Computed values

* clean platinum (111) surface, H2O adsorbed on a full inhibitor layer of trimethoxy(propyl)silane (bound by Si(nPr)(OMe)3 → SiC6H15O3* + ½ H2; 1.8 per nm²), slab cell with a surface area of 1.67 nm²: RPBE//r2SCAN+rVV10 (remark: r2SCAN+rVV10 missed its lab check on layers' densities and losses) adsorption energy for molecular (undissociated) adsorption, negative if favourable 0.22 eV
* amorphous SiO2 with 4.1 OH per nm², tricarbonyl(trimethylenemethane)ruthenium adsorbed on a full inhibitor layer of 1,3-diisopropylimidazol-2-ylidene (bound by IiPr + H* → C9H17N2*; 0.7 per nm²), 1.45 nm² cell: rev-vdW-DF2//r2SCAN+rVV10 (remark: not checked against measurements; one patch of a glass that a learned potential made; the slab has a lower form) adsorption energy for molecular (undissociated) adsorption, negative if favourable -0.60 eV
* non-crystalline HfO2 (OH coverage 6.7 nm⁻²) carrying the adduct of O-H* + Ru(cymene)(chd) → O-Ru(cymene)(chd·H)*, H2 adsorbed, slab cell with a surface area of 1.19 nm²: ωB97M-V//r2SCAN+rVV10 (remark: not checked against measurements; one patch of a glass that a learned potential made) adsorption energy for molecular (undissociated) adsorption, negative if favourable -0.16 eV
* bare TiN(100) surface, Mo(CO)6 adsorbed on a full inhibitor layer of 1,3-dimethylimidazol-2-ylidene (bound by IMe → C5H7N2* + ½ H2; 3.4 per nm²), less one molecule per cell,, slab cell with a surface area of 1.78 nm²: r2SCAN+rVV10 (remark: not checked against measurements) adsorption energy for molecular (undissociated) adsorption, negative if favourable -1.08 eV
* clean ruthenium (0001) surface, TiBr4 adsorbed on a full inhibitor layer of aniline (bound by aniline → C6H6N* + ½ H2; 1.9 per nm²), slab cell with a surface area of 1.57 nm²: rev-vdW-DF2//r2SCAN+rVV10 (remark: not checked against measurements) adsorption energy for molecular (undissociated) adsorption, negative if favourable -1.29 eV
* a-Si3N4 slab terminated by NH2 (4.3 nm⁻²) and NH (4.3 nm⁻²), bis(acetylacetonato)dicarbonylruthenium adsorbed, slab cell with a surface area of 2.33 nm²: r2SCAN+rVV10 (remark: not checked against measurements; one patch of a glass that a learned potential made; the slab has a lower form) adsorption energy for molecular (undissociated) adsorption, negative if favourable -1.04 eV
* clean copper (111) surface, tris(acetylacetonato)ruthenium adsorbed, slab cell with a surface area of 1.48 nm²: optB88-vdW//r2SCAN+rVV10 (remark: not checked against measurements; a lower, reacted state exists) adsorption energy for molecular (undissociated) adsorption, negative if favourable -0.76 eV
* bare W(110), WF6 adsorbed on a full inhibitor layer of aniline (bound by aniline → C6H6N* + ½ H2; 2.7 per nm²), less one molecule per cell,, 1.48 nm² cell: optB88-vdW//r2SCAN+rVV10 (remark: not checked against measurements) adsorption energy for molecular (undissociated) adsorption, negative if favourable -3.04 eV